DFT results

| Formula | Space group | Case | Method | Remark | Result |
|---|---|---|---|---|---|
| ErMoF6 | P312, trigonal | - | r²SCAN+U | 4f moments left out; the magnetic order is undecided | maximum on-site magnetic moment 1.77 μB; μ0M 0.29 T; energy gain of the FM state over the most stable alternative spin configuration 0.0 meV per magnetic atom |
| Ti4CN3 | R-3m, rhombohedral | single zirconium impurity atom | DFT (r2SCAN) | - | E_sol(Zr) -1.65 eV; solution energy of Zr at the solubility limit 0.53 eV; Zr impurity relaxation volume Ω_rel 5.9 Å^3 |
| Mn5Si3-type Zr5Si3 | P6_3/mcm, hexagonal | (0001) surface | DFT (r2SCAN) | on the ZrSi side of (0001), next to Si and Zr | dissociative chemisorption energy of H2 with fragments on neighbouring sites at the r²SCAN level -1.76 eV |
| MgPd5Ag2 | I4/mmm, tetragonal | - | DFT (r2SCAN) | - | density ρ 10.27 g/cm3; signed distance to the hull of all other phases (positive above) 6 meV/atom; cohesive energy (E_coh) 3.76 eV per atom; total density of states (TDOS) at EF 0.72 per eV per atom |
| K2MgSiO4 | Pca21 | - | a calculation of effective masses (r²SCAN on HSE06's structure, without spin-orbit coupling) | - | separation ΔE between the top valence band and the next lower band at the hole band edge 0.03 eV |
| Ge2P2Se5 | P-3m1, trigonal | - | HSE06+D3 | - | mean atomic volume 20.2 Å³ per atom |
| AgScSe2 | P-3m1 | (10-12) surface | r²SCAN+rVV10 | - | ionization potential 5.71 eV |
| PrTaO4 | P2_1/c, monoclinic | H interstitial (H_i) | the study of a defect (r²SCAN+rVV10, against HSE06's band edges) | - | mid-gap defect formation energy in the most favourable chemical-potential limit 0.09 eV |
| NaCu7Ga8O16 | C2/m | (130) surface | DFT (r2SCAN) | - | surface energy σ 0.92 J m-2 |
| SrMg8Hg3S12 | P1, triclinic | - | r²SCANh | - | formation energy from the elements -1.34 eV per atom |
| Pb8Ti15SiO48 | Cm, monoclinic | - | B3LYP | - | mean atomic volume 12.1 Å³ per atom |
| BiScO4 | P2/c, monoclinic | - | an optimally tuned hybrid with spin-orbit coupling | - | calculated Eg 2.91 eV |